Computed values

* Ag4Sb in C2/m: MS-PBEl density of states within about 0.2 eV of the Fermi level 0.281 states/eV per atom